Simulation summary

Formula  Symmetry  System  Functional  Remark  Result
B2 NiTi  #221  -  HSE06  -  density of states within about 0.2 eV of the Fermi level 0.708 states/eV per atom; mean Fermi velocity 5.737 10⁵ m/s
Cd9Li  #47  -  optPBE-vdW  doubtful: it relaxed to a cell whose proportions differ from the given one's by over 8%  density of states within about 0.2 eV of the Fermi level 0.308 states/eV per atom
As2In3La  #164  with the lattice vectors of Li3LaAs2  r²SCAN  -  density of states within about 0.2 eV of the Fermi level 0.523 states/eV per atom
Fe3Ir  #123  -  BEEF-vdW  -  density of states within about 0.2 eV of the Fermi level 0.588 states/eV per atom; mean Fermi velocity 3.564 10⁵ m/s; spin polarisation near the Fermi level -21.06 %; shear modulus (Hill average) 91.93 GPa; Young's modulus (Hill average) 238.2 GPa; elastic constant C11 333.9 GPa
CoNi2Pt3Si3  #44  -  HSE06  -  density of states within about 0.2 eV of the Fermi level 0.423 states/eV per atom
La4PdAg3  Pmm2  -0.75% biaxial strain in the (001) plane  vdW-DF2  -  density of states within about 0.2 eV of the Fermi level 1.047 states/eV per atom
As2CaPd2Y  #164  -  optB88-vdW  -  density of states within about 0.2 eV of the Fermi level 0.483 states/eV per atom
TiFe2Al  P4/mmm  -2.25% biaxial strain in the (100) plane  r²SCAN  -  density of states within about 0.2 eV of the Fermi level 0.746 states/eV per atom; mean Fermi velocity 2.219 10⁵ m/s; spin polarisation near the Fermi level -75.93 %; largest spin moment on one atom 0.603 μB; energy relative to the unstrained cell 12.13 meV/atom; mean in-plane stress, positive in tension -7.970 GPa
Sc2SbO2  I4/mmm  -  PBEsol+SOC  -  density of states within about 0.2 eV of the Fermi level 0.122 states/eV per atom
Ge2Hf2Ir  #127  with the lattice vectors of Ta2IrGe2  PBEsol  -  density of states within about 0.2 eV of the Fermi level 0.455 states/eV per atom
CeInRh  #189  under biaxial strain of -0.75% in the (0001) plane  SOGGA11  -  density of states within about 0.2 eV of the Fermi level 1.509 states/eV per atom; energy relative to the unstrained cell 1.209 meV/atom; mean in-plane stress, positive in tension -0.714 GPa
CeCu2Mg  #194  -  MS1  doubtful: the average over energy may be far from the value at the Fermi level itself, and can even change the other way  density of states within about 0.2 eV of the Fermi level 1.383 states/eV per atom